Task: estimate the DFT-HSE06 result for an O–Ti defect pair (O(i)–Ti(Hf)) in monoclinic HfO2 (charge +1, spin 1/2, about C1 symmetry, nucleus: O with 3 Hf at 2.06 to 2.12 Å and 1 O at 2.22 Å, 2.22 Å from the atom with the most spin).
Answer: principal ¹⁷O hyperfine value (smallest in size) -1.10 MHz, principal ¹⁷O hyperfine value (middle in size) -1.41 MHz, principal ¹⁷O hyperfine value (largest in size) -82.9 MHz and core-polarization part of the isotropic ¹⁷O hyperfine coupling 23.1 MHz

Q: What does DD-PBE0 on HSE06 geometries give for a Zn–Ga defect pair (Zn(Ga)–Ga(As)) in GaAs (charge 0, spin 1/2, about Cs symmetry, nucleus: Ga with 3 Ga at 2.40 to 2.50 Å, part of the defect and with the most spin) (remark: probably depends on the cell's size)?
A: The net spin on the atom (in its Voronoi cell) is 0.197 electrons.

Task: estimate the PBE0-D3(BJ)/SMD//B3LYP-D4 result for the aqueous cleavage of the Si-N bond of Si(OSi(OH)3)(OH)2-NHSiH3 (a cluster model of nitride with silica on it) by HF with H3PO4 (3 further explicit waters, etchant at 1 mol/L, its parts already together, associative path) (remark: this method missed its lab check; the change with temperature is unreliable; ωB97M-V's Si-N barriers are far below those from measured etch rates).
Answer: log10 of the Eyring rate per bond in s⁻¹ (80 °C, 1 mol/L of preassociated etchant) 7.8 and log10 of the Eyring rate per bond in s⁻¹ (160 °C, 1 mol/L of preassociated etchant) 6.5

Q: What does PBE0-D3(BJ)//ωB97X-D3(BJ) give for the gas-phase formation of RuCl2F3 and HF from RuClF4 and HCl by protonolysis (remark: the same calculation in ωB97M-V missed its lab check on activation energies; the saddle lies below the separated products)?
A: The activation enthalpy at 298 K (from separated reactants, quartet path) is -39.1 kJ/mol.

Q: What does G0W0@ωB97X-D3(BJ)//ωB97X-D3(BJ) give for gaseous MoCp(CO)(NO) (name: carbonyl(cyclopentadienyl)(nitrosyl)molybdenum) (remark: not checked against measurements)?
A: The binding energy of occupied level 1 (counted from the highest, with levels of like energy grouped) is 7.2 eV, the binding energy of occupied level 2 (counted from the highest, with levels of like energy grouped) is 8.0 eV, the binding energy of occupied level 3 (counted from the highest, with levels of like energy grouped) is 8.2 eV, the binding energy of occupied level 4 (counted from the highest, with levels of like energy grouped) is 9.8 eV, the binding energy of occupied level 5 (counted from the highest, with levels of like energy grouped) is 10.0 eV and the binding energy of occupied level 6 (counted from the highest, with levels of like energy grouped) is 13.5 eV.

Task: estimate the HISS + one-dimensional multiphonon theory with HSE06 coupling result for a H–C defect pair (H(i)–C(i)) in 4H-SiC (P63mc) (net spin 0 μB at charge +1 and 1 μB at charge 0) (remark: depends on where the coupling is taken; such values missed their lab check badly, and real capture can be far faster).
Answer: direct multiphonon capture cross-section at 300 K (hole capture at charge 0) 1.5e-19 cm²

Task: estimate the DFT-HSE06 result for a N3≡Ga• dangling bond near the HfO2/GaN(0001) interface (0.7 Å into the GaN from interface 1, the Ga face, (0001), of GaN against HfO2, total charge 0, reaction: Ga-H + H′2 → Ga-H′ + HH′) (remark: one path at one site in one model; not checked against measurements).
Answer: energy of the initial state relative to the neutral passivated site alone and H2 in the gas 0.56 eV, energy of the transition state relative to the neutral passivated site alone and H2 in the gas 2.04 eV and energy of the final state relative to the neutral passivated site alone and H2 in the gas 0.56 eV

Task: estimate the DFT-r2SCAN result for the tetragonal (P42/nmc) phase of Hf0.5Zr0.5O2 doped with Sr on 6.25% of cation sites, with 3.12% of the O sites vacant for charge compensation (clamped to the polar phase's (001) plane at 0% biaxial strain, in its own lowest orientation, one quasi-random Hf15Zr15Sr2O62 cell) (remark: the same calculation in r2SCAN+rVV10 missed its lab check; the tetragonal cell is distorted, and is tetragonal only on average).
Answer: energy relative to the polar Pca21 film -4.1 meV per formula unit